DFT results

Crystal & Space group & Case & Theory & Remark & Result \\
\hline
SrIrZnSn(11$\bar{2}$0) & R3m, no. 160 & 6.6 Å thick & DFT-PBEsol & - & work function 3.3 eV \\
HfTaW2Si2 & Fmm2 & - & r2SCAN+SOC & doubtful: it includes the strain energy of another functional's geometry & formation energy -0.4 eV per atom \\
Cs$_2$Cu$_2$SSe & Amm2, no. 38 & neutral S vacancy defect (Vac$_\text{S}$), 36 atoms/cell & GW (G₀W₀@r2SCAN) & - & calculated widest gap near the Fermi level 2.359 eV; calculated gap between filled and empty levels 2.359 eV \\
MnAuZn2 & I-4m2 & (100) surface, 4.0 Å film & vdW-DF2 & - & density of states within about 0.2 eV of the Fermi level 0.675 states/eV per atom; largest spin moment on one atom 4.108 μB \\
Sc$_2$Ga$_3$Al$_3$N$_8$ & Pm, no. 6 & - & DFT-r2SCAN & - & lattice constant a 5.663 Å; lattice constant b 3.231 Å; lattice constant c 10.27 Å \\
Ca$_2$Pt$_2$Pd$_2$P$_3$(100) & I$\bar{4}$m2, no. 119 & 8.2 Å thick & DFT-r2SCAN & - & calculated band gap 0.0 eV \\
AgAuIn$_4$ & I422, no. 97 & - & DFT-PBEsol & doubtful & density of states within about 0.4 eV of the Fermi level 0.341 states/eV per atom \\
Au$_5$Zn$_2$(001) & C2/c, no. 15 & 3.7 Å thick & vdW-DF2 & - & density of states within about 0.2 eV of the Fermi level 0.270 states/eV per atom \\
BaLaCuS2Se & Cmcm & neutral Se-on-S antisite, 36-atom cell, from the pure elements & PET-MAD-S 1.6 (machine-learned potential) & - & formation energy 0.3 eV \\
CaMgP$_2$Se$_6$ & R3, no. 146 & two-dimensional crystal, number of layers: 2 & HSE06+D3 & - & ionization potential 6.9 eV \\
In$_2$GaAl$_5$N$_8$ & Cm, no. 8 & neutral N vacancy defect (Vac$_\text{N}$) (site 8 of 8), 32-atom simulation cell, with respect to the elemental phases & DFT-r2SCAN & - & formation energy 4.9 eV \\
Cu$_2$CdSiS$_2$Te$_2$ & C2, no. 5 & Cl substituting for Te (Cl$_\text{Te}$), 1 in every 8 substituted & DFT-HSE06 & doubtful: it includes the strain energy of another functional's geometry & substitution energy 0.7 eV \\
Nb$_3$CN$_2$(001) & Immm, no. 71 & 14.1 Å thick & DFT-r2SCAN & - & density of states within about 0.2 eV of the Fermi level 0.424 states/eV per atom \\
InAl$_4$Sb$_5$(100) & I$\bar{4}$m2, no. 119 & 8.8 Å thick & WC & doubtful: it includes the strain energy of another functional's geometry & surface energy 0.6 J/m² \\
CrAu$_3$ & I4/mmm, no. 139 & neutral Cr self-interstitial (Cr$_\text{i}$), 32 atoms/cell & DFT-r2SCAN & doubtful & density of states within about 0.4 eV of the Fermi level 0.316 states/eV per atom; spin polarisation near the Fermi level -3.63 %; net spin moment of the cell 3.86 μB; largest spin moment on one atom 4.037 μB \\
hexagonal Cd3SSeTe & No. 186 & - & DFT-PBEsol & - & volume 29 Å³ per atom \\
Sc$_2$SbSe & P$\bar{6}$m2, no. 187 & As substituting for Sb (As$_\text{Sb}$), 1 in every 12 substituted & DFT-r2SCAN & - & substitution energy -0.9 eV \\
SrCa$_2$Zn$_5$Ga$_4$ & C2, no. 5 & - & SG4 & - & volume 19 Å³ per atom \\
FePd$_6$Zn$_5$ & C2/m, no. 12 & - & PET-OMat-S (machine-learned potential) & - & lowest optical phonon at the zone centre (negative if imaginary) 52.95 cm⁻¹ \\
CsZnInCl$_6$(11$\bar{2}$0) & P312, no. 149 & 12.9 Å thick & DFT-PBEsol & - & calculated band gap 3.5 eV \\
SrNbIr & P4/nmm & (100) surface, 9.1 Å film & PET-OMat-S (machine-learned potential) & - & surface energy 1.1 J/m² \\
In4GaAlSb6 & C2 & Si substituting for In (site 2 of 4), 1 in 12 & TM & doubtful: it includes the strain energy of another functional's geometry & substitution energy 0.7 eV \\
BaCaBiBr & R$\bar{3}$m, no. 166 & neutral Ca vacancy defect (Vac$_\text{Ca}$), 32 atoms/cell & HSE12 & - & calculated widest gap near the Fermi level 1.538 eV; net spin moment of the cell 2 μB; largest spin moment on one atom 0.374 μB \\
trigonal silver fulminate (AgNCO) & R-3 & Si substituting for C, 1 in 6 & DFT-PBEsol & - & lattice constant c 5.648 Å; mean distance from the doped site to its nearest neighbour 1.613 Å; change in volume per atom 6.312 % \\
Ca2PtO4 & Cmmm & - & DFT-r2SCAN & - & lattice constant a 6.782 Å; lattice constant b 9.212 Å; lattice constant c 3.229 Å \\
Pt$_2$Cu(001) & Pnma, no. 62 & 8.1 Å thick & DFT-HSE06 & doubtful: it includes the strain energy of another functional's geometry & surface energy 1.7 J/m² \\
KTcO$_3$(001) & P2$_1$/m, no. 11 & 19.6 Å thick & BEEF-vdW & - & calculated band gap 0.9 eV \\
LaFe$_2$PN & Cmcm, no. 63 & - & DFT-HSE06 & - & volume 13 Å³ per atom \\
RuNiCu$_8$Al$_2$ & P3m1, no. 156 & Au substituting for Ni (Au$_\text{Ni}$), 1 in every 4 substituted & DFT-r2SCAN & - & density of states within about 0.4 eV of the Fermi level 0.501 states/eV per atom \\
Ti5In4Ga & P4/mmm & (110) surface, 4.1 Å film & DFT-r2SCAN & - & mean distance to the nearest neighbour 2.845 Å; distance between the film's outermost nuclei 2.327 Å; shortest distance between two atoms 2.733 Å \\
LaCu$_2$O$_4$ & I4$_1$/a, no. 88 & neutral Cu vacancy defect (Vac$_\text{Cu}$), 28 atoms/cell & PBEsol+DMFT & - & largest lasting moment of a d shell in the paramagnet 0.564 μB; largest instantaneous moment of a d shell 0.870 μB \\
Hf5In & P-62m & (10-10) surface, 4.7 Å film & DFT-r2SCAN & - & mean distance to the nearest neighbour 2.936 Å; distance between the film's outermost nuclei 2.913 Å; shortest distance between two atoms 2.876 Å \\